Simulation summary

Cs8SeSTe2 in P2/m by r2SCAN+rVV10 (remark: doubtful) => harmonic mean of the directional hole effective masses 2.264 m₀
BiZnRb in P4/nmm by GGA-PBEsol => V/N 32 Å³/atom
RuSi2 in Immm by GGA-PBEsol => V/N 14 Å³/atom
HfSiO4 in I41/amd, -1% uniaxial strain along [001] by r²SCAN (remark: doubtful: two programs disagree under PBEsol) => electron effective mass m* 3.16 m₀